Calculated properties

| Crystal | System | Method | Remark | ¹⁷O C_Q [MHz] |
|---|---|---|---|---|
| low-density amorphous InGaZnO4 (5.53 g/cm³) | O atom (bonded to 1 In, 1 Ga and 1 Zn; 2.74 Å from the defect) at an O vacancy holding one H (charge -1; as H on metal; the missing O was bonded to 2 In and 1 Ga; nearest metals Ga at 2.0 Å, In at 2.6 Å, In at 2.9 Å, Ga at 2.9 Å and Zn at 3.3 Å) | LAK on r²SCAN geometries | such values missed their lab check; a learned potential made the glass; metals trap two of the electrons, and in HSE06 such forms are almost never as stable as charge +1 | -3.19 |